Computed values

## Ca3P2 in Ia-3
r2SCAN+rVV10 results
elastic stiffness constant C11: 63.7 GPa
elastic stiffness constant C12: 33.4 GPa
elastic stiffness constant C44: 22.0 GPa

## CaPdGeO₅ in C2/c, #15
r²SCAN results
remark: elastically unstable
elastic stiffness constant C11: 185 GPa
elastic stiffness constant C12: 80.0 GPa
elastic stiffness constant C13: 57.3 GPa
elastic stiffness constant C22: 283 GPa
elastic stiffness constant C23: 83.4 GPa
elastic stiffness constant C33: 197 GPa